A Ge-on-Cu substitution (site 1 of 2) in D0a Cu₃Al (1 in 24) was studied in HSE06, where its density of states within about 0.4 eV of the Fermi level equals 0.236 states/eV per atom.
Within PBEsol, a thin film exposing the (010) face of MnFe₃Co (about 8 Å thick (on the ordered crystal's own axes)) is found to have a net magnetic moment of 2.11 μB per atom.